Computed values

In3AlN4 [Cm] by AFQMC on cohesion (with the RPA's size correction) -> AFQMC atomization energy per atom 4.28 eV per atom, relative correlation contribution to the cohesive energy 51 %
chalcopyrite BeGeAs<sub>2</sub> by r2SCAN+rVV10 -> bulk modulus B<sub>0</sub> 79 GPa
ZnCu<sub>2</sub>SiTe<sub>2</sub>Se<sub>2</sub> [P1] by r2SCAN+rVV10 -> density 5.61 g/cm^3, energy relative to competing phases 31 meV per atom, atomisation energy per atom 3.46 eV per atom
Sr2Ca2P2O [I4/mmm] by DFT-r2SCAN -> mean atomic volume 24.6 Å^3/atom
AlZn<sub>2</sub>CuSe<sub>4</sub> [Pmn2<sub>1</sub>] by DFT-r2SCAN -> shear elastic modulus 30 GPa, elastic modulus 79 GPa
Cr<sub>3</sub>TlS<sub>5</sub> [C2/m] by DFT-r2SCAN -> bulk modulus B<sub>0</sub> 58 GPa
Sr2Au3Ga5 [Ibam] by DFT-r2SCAN -> volume expansion upon H insertion 1.6 %, average binding energy per H atom in the voids -0.36 eV, incorporated H content x (atoms/f.u.) 1, energy above competing phases after full H insertion 39 meV per atom, ΔV per inserted H atom 3.4 Å3
AlTi<sub>3</sub>O [Cmcm] by DFT-r2SCAN -> heat of formation -1.39 eV per atom